splitting of adsorbed H2 into 2 adsorbed hydrogen atoms on the molybdenum (110) surface carrying 1.1 C6H6 species per square nanometer, slab area 1.75 × 10⁻¹⁴ cm² per cell by optB88-vdW//rev-vdW-DF2 (remark: the same calculation in rev-vdW-DF2 missed its lab check on clean surfaces' barriers) => activation energy (Ea) relative to the adsorbed reactant state 0.10 eV, reverse barrier height, Eb,rev, from products at infinite separation on the surface 1.14 eV, energy of the activated complex relative to the reactant in the gas phase -0.25 eV
the reaction CH3NH2* → CH3* + NH2* on Ru(10-15) by rev-vdW-DF2 (remark: this method missed its lab check) => activation energy (Ea) relative to the adsorbed reactant state 1.68 eV, energy of the activated complex relative to the reactant in the gas phase 0.13 eV